DFT results

Calculations on a surface Mo atom (bonded to 2 O, H and 10 Mo; 1.1 Å below the adsorbate-free surface's top heavy atom) beside the adsorbed product of the step NH3 → NH2* + H* (NH3 dissociates at a bond to H) on Mo(110)-(2×1)-O (θ = 1/2, 3-fold hollow sites) (at a coverage of 0.89/nm²) with PBEsol ΔSCF on r²SCAN+rVV10 geometries (remark: the product may have lower forms) yield a Mo 3d5/2 binding energy (referenced to the Fermi level, calibrated to one measured line) of 228.23 eV and a Mo 3d5/2 relative binding energy (substrate line set to zero) of 0.34 eV.